Simulation summary

Q: What does rev-vdW-DF2 give for solid Ga(hfac)3 (molecular crystal, space group P21/c, 4 formula units per primitive cell, hypothetical packing copied from the Cr analogue) (remark: this method missed its lab check on differences between like compounds; melting and decomposition are ignored; this method overstates metal-organics' vapor pressures, on average over tenfold; a very soft mode may overstate the entropy and pressure; this functional's sublimation energies depend on the pseudopotentials)?
A: The log10 vapour pressure (Pa) at 0 °C is -0.9, the log10 vapour pressure (Pa) at 25 °C is 1.0, the log10 vapour pressure (Pa) at 50 °C is 2.6, the log10 vapour pressure (Pa) at 100 °C is 5.1 and the solid–vapour equilibrium temperature at 1 Torr is 316 K.

Q: What does ωB97M-V//ωB97X-D3(BJ) give for formation of the Br⁺ fragment ion from gaseous TeBr2⁺ by neutral loss of TeBr (remark: not checked against measurements)?
A: The D(0 K) is 5.06 eV.

Task: estimate the scalar-relativistic ωB97M-V result for the isolated neutral P–Ru diatomic system (lowest electronic state found, head-on collision, by centre-of-mass energy) (remark: not checked against measurements).
Answer: r_min at 1 eV 1.603 angstrom, r_min at 3 eV 1.542 angstrom, r_min at 10 eV 1.412 angstrom, r_min at 30 eV 1.232 angstrom, r_min at 100 eV 0.999 angstrom and r_min at 300 eV 0.774 angstrom

Task: estimate the transition-state theory on HSE06-D3(BJ)//r²SCAN+rVV10 result for MoO2Cl2 adsorbed on a full inhibitor layer of butyltrihydroxysilane (bound by Si(nBu)(OH)3 + OH* → SiC4H11O3* + H2O; 3.6 per nm²), less one molecule per cell, on amorphous Al2O3 with 7.2 OH per nm² (1.11 nm² cell) (remark: not checked against measurements; one patch of a glass that a learned potential made; the reference layer relaxed to a lower form; the slab has a lower form; with estimated vibrations).
Answer: activation energy for molecular desorption from the Arrhenius equation at 400 °C 0.92 eV, common logarithm of k_des in s⁻¹ for the molecularly adsorbed species leaving intact at 250 °C 8.4, common logarithm of k_des in s⁻¹ for the molecularly adsorbed species leaving intact at 400 °C 10.4 and common logarithm of k_des in s⁻¹ for the molecularly adsorbed species leaving intact at 550 °C 11.6

Task: estimate the DD-PBE0 on HSE06 geometries result for an Al–C defect pair (Al(Si)–C(Si)) in quartz (SiO2) [P3_221, #154] (charge 0, spin 1/2, about C1 symmetry, nucleus: Si with 4 O at 1.60 to 1.66 Å, 1.66 Å from the atom with the most spin).
Answer: net unpaired spin inside the atomic Voronoi polyhedron -0.002 electrons

Q: What does rev-vdW-DF2 give for O on B's site beside Cl on N's site in free-standing monolayer h-BN (remark: the same atoms are lower as another defect; the conduction band edge is a weakly bound state; such values missed their lab check)?
A: The Ec − ε(+/0) is 3.65 eV and the Ec − ε(0/-) is 2.00 eV.

Q: What does r²SCAN+rVV10//rev-vdW-DF2 give for the surface reaction SiH2F2* → SiH2F* + F* on the Si-terminated IrSi(011) surface (axes b < a < c) (remark: not checked against measurements)?
A: The surface reaction energy ΔE, each adsorbate in its own cell is -1.86 eV.

Task: estimate the r²SCAN+rVV10 on rev-vdW-DF2 geometries result for an ordered monolayer of the carboxylic acid C13H23F3O2 (R-COOH → RCOO* + ½ H2, R = 12,12,12-trifluorododecyl) on bare Mo(110) (4.09 molecules per nm², 2 per cell) (remark: not checked against measurements; a carboxylate has bent over, and binds through its carbon too).
Answer: monolayer formation energy per molecule from the uncoated substrate and the vapor (negative values favorable) -3.48 eV

Task: estimate the RPBE result for substitutional W on the Al site (W(Al)) in θ-CuAl2 (remark: not checked against measurements).
Answer: lowest eigenvalue of the elastic dipole tensor (positive for lattice expansion) -4.1 eV, intermediate eigenvalue of the elastic dipole tensor (positive for lattice expansion) -2.0 eV and highest principal component of the elastic dipole tensor, P_max (positive for expansion of the host) -0.6 eV

Q: What does r²SCAN on r²SCAN+rVV10 geometries give for Y_Zr–V_O complex at the 180° (010) domain wall in orthorhombic Pca2_1 ZrO2 (with the tetragonal pattern reversed and the polar layers in register, which is locally Pbca, charge +1, defect at (0, 0, 0) and (0.25, -0.25, 0.25) of the non-polar parent's cell, 3-fold O site, one defect per 54 Å² of wall, wall moving with oxygen crossing the cation plane) (remark: not checked against measurements; the defect's form is only metastable; uncorrected for its images' field, which can attract the wall)?
A: The energy barrier for the domain wall to step through the defect in the easier direction is 0.879 eV, the Ea for the wall step through the defect, harder direction is 0.955 eV, the overall activation energy for the domain wall to cross the defect, easier direction is 0.931 eV and the overall energy barrier for the domain wall to pass the defect, harder direction is 0.955 eV.

Q: What does rev-vdW-DF2 on r²SCAN+rVV10 geometries give for the reaction Si-H + HF → Si-F + H2 of one molecule with one Si-H bond in hydrogenated amorphous silicon, with 10% H (modelled as H12Si108) (mean over 3 typical bonds) (remark: barely checked against measurements; a learned potential made the glass; probably about 0.2 eV too low, to judge by coupled cluster on molecules)?
A: The Ea (from the molecule's lowest state next to the bond) is 1.29 eV.

Task: estimate the rev-vdW-DF2 result for CN adsorbed on W(110).
Answer: shortest adsorbate-to-substrate C–W bond distance 2.05 angstrom, shortest adsorbate-to-substrate N–W bond distance 2.07 angstrom and C–N bond distance in the adsorbate 1.32 angstrom

Q: What does r²SCAN+rVV10 give for zincblende AlN with 41.7% Er cation substitution (stress-free, one quasi-random Al28Er20N48 cell)?
A: The mean Bader net atomic charge on aluminum is 2.47 e, the mean Bader net atomic charge on erbium is 1.87 e and the mean Bader net atomic charge on nitrogen is -2.22 e.

Task: estimate the r2SCAN meta-GGA result for an In atom (bonded to 6 O; 2.59 Å from the defect) at interstitial H (charge -1; as a hydroxyl; nearest metals Ga at 2.5 Å, Ga at 2.5 Å, In at 2.5 Å, In at 2.6 Å and In at 2.7 Å) in amorphous In-Ga oxide (In:Ga = 3:1) (remark: not checked against measurements; a learned potential made the glass; metals trap two of the electrons, and in HSE06 such forms are almost never as stable as charge +1; without the cell's charged background, about 0.2 eV higher per unit of positive charge; with the core hole its sign may differ).
Answer: initial-state ΔBE(In 1s) vs. the In mean in the defect-free film 0.03 eV and ΔEB(In 1s, initial state) with respect to the same site in the defect-free cell -0.17 eV

Q: What does RPBE//rev-vdW-DF2 give for decomposition of adsorbed CH2C to adsorbed CH2 and adsorbed atomic carbon on the Ni(111) surface?
A: The transition-state energy relative to the adsorbed reactant is 1.76 eV.

Q: What does PBE0-D3(BJ) on r²SCAN+rVV10 geometries give for the reaction B-O + HF → B-F + H-O of one molecule with one B-O bond in borosilicate glass with an atomic ratio B:Si = 4:15 (modeled as Si30B8O72) (at one 1.36 Å bond picked as typical, with the attacked B bonded to 3 O, and the leaving O to 1 B and 1 Si at an angle of 143° to the bond) (remark: not checked against measurements; the glass is a bond-switching model)?
A: The E(pre-reaction complex) − E(empty glass) − E(free molecule) is -0.29 eV.

Task: estimate the r²SCAN-D4//ωB97X-D3(BJ) result for the capture of a free electron by vapor-phase ZrCl3(NCO) with dissociation to ZrCl3⁻ + NCO (remark: not checked against measurements; a ground state's spin is unsure).
Answer: thermodynamic threshold (T = 0 K) 3.68 eV

Q: What does r2SCAN meta-GGA give for Si substituting for Ni at the Σ5 (210)[001] symmetric tilt grain boundary in NiAl with the CsCl structure (one solute atom per 0.73 nm²) (remark: not checked against measurements; the host has moments that may be an artifact)?
A: The Rice-Wang strengthening energy per solute atom (positive = strengthening, negative = embrittling), solute in its most stable site on either fracture surface is -1.07 eV, the ΔW_sep (solute at its lowest-energy fracture-surface site) is -0.23 J m-2 and the free-surface segregation energy ΔE_seg^FS in NiAl, relative to the solute on a substitutional bulk site, for the most stable site on either fracture surface (negative = segregation favored) is -2.44 eV.

Task: estimate the ωB97X-D3(BJ) result for gaseous Mo(NtBu)Me⁺ (triplet, cation of: (tert-butylimido)(methyl)molybdenum).
Answer: ZPE 4.417 eV

Q: What does transition-state theory with Eckart tunneling on PBE0-D3(BJ)//ωB97X-D3(BJ) give for the gas-phase reaction WOCl4 + HCOOH → WO(HCOO)Cl3 + HCl (remark: the same calculation in ωB97M-V missed its lab check on rates; overstated, as the saddle lies below the reactants)?
A: The log10(k∞/cm³ molecule⁻¹ s⁻¹) at 100 °C is -13.9, the log10(k∞/cm³ molecule⁻¹ s⁻¹) at 200 °C is -13.9, the log10(k∞/cm³ molecule⁻¹ s⁻¹) at 300 °C is -13.8 and the log10(k∞/cm³ molecule⁻¹ s⁻¹) at 400 °C is -13.8.

Q: What does scalar-relativistic LDA give for an isolated pair of neutral C and Mo atoms (lowest electronic state found, spin-unrestricted) (remark: unlike r2SCAN's)?
A: The N↑ − N↓ at 0.7 Å separation is 0.00.

Q: What does harmonic transition-state theory on r²SCAN+rVV10//rev-vdW-DF2 give for the dissociation of adsorbed Al(C2H5)3Cl into adsorbed Al(C2H5)2Cl and C2H5 on the Al-terminated Al3Ti(110) surface (remark: the same calculation in rev-vdW-DF2 missed its lab check on barriers; an earlier saddle may be higher; only an estimate, as no saddle converged; further bonds break past the saddle)?
A: The log₁₀ of the forward rate constant kf (s⁻¹) at 200 °C is 9.2, the log₁₀ of the forward rate constant kf (s⁻¹) at 300 °C is 9.8, the log₁₀ of the forward rate constant kf (s⁻¹) at 400 °C is 10.3 and the log10(k_rev/s⁻¹) at 300 °C, per site at unit coverages is 6.6.

Task: estimate the RPBE//rev-vdW-DF2 result for the reaction Ru(EtCp)(dmpd)* + O* → Ru(cyclo[C(CHCH3)CHCHCHCH])(dmpd)* + OH* on Ru(10-11) (dmpd: 2,4-dimethylpentadienyl).
Answer: reaction barrier referenced to the separately adsorbed reactants 1.28 eV

Q: What does RPBE//r²SCAN+rVV10 give for the etch step *HfBr2 + HBr(g) → *HfBr2-Br + H (on 1 O) (HBr splitting its H-Br bond; once the site has reacted with 2 HBr) on bare amorphous HfO2 (1.19 nm² cell) (remark: not checked against measurements; a barrierless path may exist; a higher saddle may lie on the way; one patch of a glass that a learned potential made)?
A: The energy barrier referenced to an intermediate is 1.36 eV and the TS energy relative to separated reactants is 0.26 eV.

Q: What does r2SCAN meta-GGA give for an excess K atom dissolved in P-doped SiO2 glass with P:Si of 1:8 (charge +1, mean over cells) (remark: the glass is a bond-switching model)?
A: The Bader charge of K at the migration saddle point is 0.89 e, the total magnetic moment at the transition state of migration is 0 Bohr magnetons, the distance from K to its nearest atom at the transition state of migration is 2.53 angstrom and the host strain energy at the saddle point of the hop is 0.54 eV.

Task: estimate the r2SCAN meta-GGA result for an O atom (bonded to 2 In and 1 Ga; 3.94 Å from the defect) at an O vacancy holding one H (charge +1; as H on metal; the missing O was bonded to 3 In; nearest metals In at 2.2 Å, In at 2.2 Å, In at 3.0 Å, Zn at 3.2 Å and In at 3.7 Å) in amorphous InGaZnO4 of low density (4.75 g/cm³) (remark: not checked against measurements; a learned potential made the glass; without the cell's charged background, about 0.2 eV higher per unit of positive charge; with the core hole its sign may differ).
Answer: initial-state ΔBE(O 1s) vs. the O mean in the defect-free film -0.05 eV and ΔEB(O 1s, initial state) with respect to the same site in the defect-free cell 0.05 eV

Task: estimate the B2GP-PLYP-D3(BJ)//ωB97X-D3(BJ) result for the gas-phase dissociative electron attachment e⁻ + IrMeCl2 → IrMeCl + Cl⁻ (remark: not checked against measurements; a ground state's spin is unsure).
Answer: thermodynamic threshold (T = 0 K) 0.10 eV

Task: estimate the PBE0-D3(BJ)//ωB97X-D3(BJ) result for dissociative ionization of gas-phase SiHFCl by electron impact to give SiHF⁺ + Cl + 2e⁻ (remark: not checked against measurements).
Answer: thermodynamic threshold (T = 0 K) 12.89 eV

Q: What does HSE06 ΔSCF on r²SCAN geometries give for an O atom (of a hydroxyl; neighbours Ga at 1.99 Å (which has 5 O), Zn at 2.01 Å (4 O), Zn at 2.18 Å (5 O); H at 0.979 Å; 0.98 Å from the defect) at interstitial H (charge +1; as a hydroxyl; nearest metals Zn at 2.4 Å, Ga at 2.5 Å, Zn at 2.7 Å, Zn at 2.7 Å and Zn at 2.7 Å) in non-crystalline In–Ga–Zn oxide with [In]:[Ga]:[Zn] = 1:1:4 (remark: a learned potential made the glass; includes a lasting rearrangement of the glass; without the cell's charged background, about 0.2 eV higher per unit of positive charge)?
A: The O 1s XPS binding energy shift vs. the mean over O atoms in the defect-free film is 1.52 eV.

Task: estimate the LC-ωPBE-D3(BJ)/SMD//B3LYP-D4 result for the wet-etch reaction in which aqueous OH⁻ breaks the Si-Si bond of silicon modeled as a Si(OH)3-SiH3 cluster (1 further explicit water, etchant at 1 mol/L, associative path) (remark: this method missed its lab check; the change with temperature is unreliable; with so few waters the separated reactants lie too high, so the etchant seems too reactive).
Answer: log10(k_Eyring/s⁻¹) per bond at 80 °C with 1 mol/L etchant 5.7

Q: What does r2SCAN meta-GGA give for substitutional Ca on the Zr site (Ca(Zr)) in monoclinic ZrO2 (charge -2, atom: O with 2 Zr at 1.97 to 2.06 Å and 1 Ca at 2.22 Å, 2.2 Å from the defect)?
A: The ground-state Bader charge of O is -1.28 e and the defect-induced change in the Bader charge on oxygen is 0.02 e.

Q: What does r²SCAN-D4//ωB97X-D3(BJ) give for the dissociation of SbF5 into SbF4 and F in the gas phase (remark: not checked against measurements)?
A: The D_0 is 4.14 eV.